{"formula": "β-Si3N4(0001) with 6.0 NH2 and 6.0 NH per nm², after 4.0 exchanges per nm² of NH2 for F", "case": "one impact of a neutral 25 eV Ar atom, incident along the normal, on a line that passes 1.43 Å from F 0.2 Å below the top and 1.64 Å from H 0.8 Å below the top, slab at 0 K, depths below the host's highest atom, negative above it", "xc": "r2SCAN molecular dynamics", "remark": "one trajectory, not a mean", "total kinetic energy of the slab atoms after 1.2 fs [eV]": 0.00, "total kinetic energy of the slab atoms after 7.1 fs [eV]": 0.00, "total kinetic energy of the slab atoms after 13 fs [eV]": 0.03, "total kinetic energy of the slab atoms after 19 fs [eV]": 0.75, "total kinetic energy of the slab atoms after 26.9 fs [eV]": 4.77, "total kinetic energy of the slab atoms after 31.4 fs [eV]": 7.44}
{"formula": "Si(100)-(2×1) surface with all dimers doubly occupied by F (one per dimer atom)", "case": "one impact of a neutral 50 eV Ar atom, incident along the normal, aimed at a point 0.1 Å from the middle of the widest gap between the top atoms, on a line that passes 1.89 Å from Si 1.2 Å below the top and 0.15 Å from Si 2.5 Å below the top, slab at 0 K, depths below the host's highest atom, negative above it", "xc": "r2SCAN molecular dynamics", "remark": "one trajectory, not a mean", "total kinetic energy of the slab atoms after 26.2 fs [eV]": 0.30, "total kinetic energy of the slab atoms after 31.1 fs [eV]": 4.09, "total kinetic energy of the slab atoms after 32.3 fs [eV]": 8.37, "total kinetic energy of the slab atoms after 84.7 fs [eV]": 31.06, "total kinetic energy of the slab atoms after 209.9 fs [eV]": 6.27, "total kinetic energy of the slab atoms after 377.9 fs [eV]": 4.19}